A (111) thin film of IrRh3 (with a thickness of about 11 Å) was studied in vdW-DF3-opt2, where its D(E) averaged from about 0.2 eV below to about 0.2 eV above E_F equals 1.458 states/eV per atom. The (1 0 0) facet of BaPd2SnSb (space group #129) (4.7 Å thin film) was studied in r2SCAN+SOC, where its D(E) averaged from about 0.2 eV below to about 0.2 eV above E_F equals 0.704 states/eV per atom. The (1 1 0) facet of La4CuZn (space group #123) (5.2 Å thin film) was studied in PBEsol, where its D(E) averaged from about 0.2 eV below to about 0.2 eV above E_F equals 1.444 states/eV per atom. Within r²SCAN, a (001) film of Ba3Pd3Cu (about 15 Å thick (on the ordered crystal's own axes), with Rh for the outermost Pd) is found to have a D(E) averaged from about 0.2 eV below to about 0.2 eV above E_F of 0.490 states/eV per atom. Within r²SCAN, V3Cr (space group #123) is found to have a D(E) averaged from about 0.2 eV below to about 0.2 eV above E_F of 1.410 states/eV per atom and an avg. Fermi velocity v_F of 3.678 10⁵ m/s. Mg4TiPt5 (space group #123) was studied in r2SCAN+SOC, where its D(E) averaged from about 0.2 eV below to about 0.2 eV above E_F equals 0.440 states/eV per atom. PdNb2Te6 (space group #12) was studied in rVV10, where its D(E) averaged from about 0.2 eV below to about 0.2 eV above E_F equals 0.315 states/eV per atom. A (001) thin film of Mg5In2Sn2 (roughly 12 angstroms thick, using the ordered phase's crystallographic axes, outermost indium atoms replaced by gallium) was studied in PBEsol (remark: doubtful), where its D(E) averaged from about 0.2 eV below to about 0.2 eV above E_F equals 0.376 states/eV per atom. Within LDA, TiSi (titanium monosilicide) (space group #65) is found to have a D(E) averaged from about 0.2 eV below to about 0.2 eV above E_F of 0.559 states/eV per atom and an avg. Fermi velocity v_F of 4.299 10⁵ m/s. VMoRu (space group #129) was studied in HSE06, where its D(E) averaged from about 0.2 eV below to about 0.2 eV above E_F equals 0.477 states/eV per atom. The (11-20) facet of InSn (space group #187) (14.6 Å thin film) was studied in rVV10, where its D(E) averaged from about 0.2 eV below to about 0.2 eV above E_F equals 0.540 states/eV per atom. The (1 0 0) facet of Ca2Al3 (space group #43) (12.7 Å thin film) was studied in PBEsol, where its D(E) averaged from about 0.2 eV below to about 0.2 eV above E_F equals 0.686 states/eV per atom. Within r²SCAN, the (001) surface of Ag4Al7 (space group C2/m) (13.1 Å film) is found to have a D(E) averaged from about 0.2 eV below to about 0.2 eV above E_F of 0.348 states/eV per atom. The (10-11) surface of Co2Sb3 (space group R-3c) (7.9 Å film) was studied in LDA, where its D(E) averaged from about 0.2 eV below to about 0.2 eV above E_F equals 0.938 states/eV per atom. Within v2-sregTM, the (1 1 0) facet of IrPt8 (space group #139) (11.7 Å thin film) is found to have a D(E) averaged from about 0.2 eV below to about 0.2 eV above E_F of 1.777 states/eV per atom. Within HSE06, the (0 0 1) facet of MoNiP (space group #62) (10.4 Å thin film) is found to have a D(E) averaged from about 0.2 eV below to about 0.2 eV above E_F of 0.390 states/eV per atom.